ωB97M-V/SMD//B3LYP-D4 gives aqueous-phase Si–N bond scission by F⁻/NH4⁺ in the SiN_x model cluster Si(OH)2F-NHSiH3 (associative mechanism, 3 additional explicit waters, preformed etchant complex at 1 mol/L) (remark: this method missed its lab check; the change with temperature is unreliable; ωB97M-V's Si-N barriers are far below those from measured etch rates) a Gibbs free energy of activation ΔG‡ at 80 °C for the greatest climb from the reactants or any previously reached minimum of 37.5 kJ mol⁻¹ and a log₁₀(k_TST/s⁻¹) per bond (80 °C, [preassociated etchant] = 1 M) of 7.3.
ωB97M-V/SMD//B3LYP-D4 gives the aqueous oxidation of the Si-H bond of SiH2(GeH3)-H (a cluster model of SiGe) by H2O2 with F⁻ (3 further explicit waters, etchant at 1 mol/L, its parts already together, multistep oxidation) (remark: this method missed its lab check; the change with temperature is unreliable) a Gibbs free energy of activation ΔG‡ at 80 °C for the greatest climb from the reactants or any previously reached minimum of 139.3 kJ mol⁻¹ and a log₁₀(k_TST/s⁻¹) per bond (80 °C, [preassociated etchant] = 1 M) of -7.7.
ωB97M-V/SMD//B3LYP-D4 gives the aqueous MoO2(OH)-OMoO2OH + H3PO4 reaction (Mo–O cleavage, MoO3 cluster model) (plus 2 explicit H2O, etchant conc. 1 M, route beginning with attachment of the incoming group to the metal) (remark: this method missed its lab check; the change with temperature is unreliable; a lower path may exist; the metal has fewer neighbors than in many solids, so may react far more easily than its film; the metal may hold too few waters; ωB97M-V's barriers on metals are below measured ones; forms with a further bridge, which can be much lower, were left out) a Gibbs free energy of activation ΔG‡ at 80 °C for the greatest climb from the reactants or any previously reached minimum of 35.1 kJ mol⁻¹, a log10 k (Eyring, per bond, k in s⁻¹, 80 °C, 1 M etchant) of 7.7, a Gibbs free energy of activation ΔG‡ at 160 °C for the greatest climb from the reactants or any previously reached minimum of 52.3 kJ mol⁻¹ and a log10 k (Eyring, per bond, k in s⁻¹, 160 °C, 1 M etchant) of 6.7.